Calculated properties

At the LAK level, K5PS4Cl2 (space group Amm2) shows a CBM effective mass of 0.55 m_e.
According to PBE+D3(BJ), Al2InN3 (space group P-3m1) has a lattice parameter a of 3.495 Å, a unit cell dimension c of 13.30 Å, a mass density of 4.974 g/cm³ and a mean nearest-neighbour distance of 1.994 Å.